{"formula": "LiTlCaO3", "sg": "Imm2, #44", "xc": "DFT (r2SCAN)", "crystallographic density Dx [g/cm3]": 6.52}
{"formula": "Li7CuFe2O10", "sg": "C2", "xc": "DFT (r2SCAN)", "crystallographic density Dx [g/cm3]": 3.90, "decomposition energy ΔEd (compound minus competing phases) [meV atom⁻¹]": 29, "cohesive energy [eV atom⁻¹]": 4.37}
{"formula": "TaNbSe", "sg": "P4/nmm, #129", "xc": "r²SCAN+rVV10", "crystallographic density Dx [g/cm3]": 10.38, "decomposition energy ΔEd (compound minus competing phases) [meV atom⁻¹]": -11, "cohesive energy [eV atom⁻¹]": 6.56, "DOS(EF) [per eV per atom]": 0.57}
{"formula": "CoHBO3", "sg": "Cc, #9", "xc": "DFT (r2SCAN)", "crystallographic density Dx [g/cm3]": 3.77, "cohesive energy [eV atom⁻¹]": 5.33}
{"formula": "MnPS4", "sg": "P21/m, #11", "xc": "r²SCAN+rVV10", "crystallographic density Dx [g/cm3]": 2.81, "decomposition energy ΔEd (compound minus competing phases) [meV atom⁻¹]": 12, "cohesive energy [eV atom⁻¹]": 3.77}
{"formula": "BaAc2Bi2S", "sg": "P-3m1, #164", "xc": "optB86b-vdW", "crystallographic density Dx [g/cm3]": 7.72, "decomposition energy ΔEd (compound minus competing phases) [meV atom⁻¹]": 79, "DOS(EF) [per eV per atom]": 0.24}
{"formula": "Rb2VRu3As4", "sg": "P42/mcm, #132", "xc": "r²SCAN+rVV10", "crystallographic density Dx [g/cm3]": 6.02, "decomposition energy ΔEd (compound minus competing phases) [meV atom⁻¹]": 45, "cohesive energy [eV atom⁻¹]": 4.35, "DOS(EF) [per eV per atom]": 0.41}
{"formula": "Lu13Ni2Ga3", "sg": "Immm, #71", "case": "spin polarization neglected", "xc": "DFT (r2SCAN)", "crystallographic density Dx [g/cm3]": 9.79, "cohesive energy [eV atom⁻¹]": 4.40, "DOS(EF) [per eV per atom]": 1.121}